Computed values

Task: estimate the HSE06@PBE result for cassiterite (SnO₂).
Answer: calculated largest gap near EF 2.729 eV and calculated energy gap between occupied and unoccupied states 2.729 eV
When it is measured, the band gap is 3.5 eV (approximate).

Task: estimate the PBE result for a (010) slab of Al₆As₃SbP₂ in Cm, monoclinic (6.0 Å film) (remark: doubtful: it includes the strain energy of another functional's geometry).
Answer: surface energy σ 0.88 J m-2

Task: estimate the rev-vdW-DF2 result for a free-standing 2D crystal of CdTeMoO₆ in P4̄2₁m, tetragonal (1 layer).
Answer: cleavage energy Ecl 0.45 J m-2

Q: What does optB88-vdW give for a neutral germanium vacancy (V_Ge) in Ta₄GeC₃ in P4̄3m, cubic (64-atom cell, from the pure elements) (remark: doubtful: it includes the strain energy of another functional's geometry)?
A: The ΔEf is 1.63 eV.